| formula | space group | method | formation energy [eV atom⁻¹] |
|---|---|---|---|
| Au$_5$Ca | No. 216 | r²SCAN+rVV10 | -0.43 |